{"formula": "Au2AgTeSe3Br", "sg": "Cm, monoclinic", "xc": "LDA", "remark": "doubtful: it includes the strain energy of another functional's geometry", "mixing energy relative to Ag3TeSe3Br and Au3TeSe3Br in the R3m structure [meV/atom]": -7.652}